| crystal | symmetry | system | theory | remark | enthalpy of formation [eV per atom] | lab value |
|---|---|---|---|---|---|---|
| monoclinic NiV2O3F6 | Cc | - | PBE+U | - | -2.53 | - |
| 4H-SiC | P63mc | P63mc (form 1) before relaxation | revTPSS | - | -0.37 | formation enthalpy -66.6 kJ/mol (4H) |
| monoclinic AlBSb2 | C2/m | - | DFT (r2SCAN) | doubtful: it includes the strain energy of another functional's geometry | 0.19 | - |
| LaScB2S6 | R-3 | - | revTPSS | - | -1.17 | - |
| rhombohedral Pb5Si3 | R3m | - | DFT (PBEsol) | - | 0.44 | - |
| trigonal HfSi3C2Ge2 | P3m1 | - | DFT (PBE) | - | 0.10 | - |
| InAlN2 | P3m1 | - | DFT (PBE) | doubtful: it includes the strain energy of another functional's geometry | -0.50 | - |
| cubic KNaGeF6 | F-43m | - | DFT (PBEsol) | - | -2.74 | - |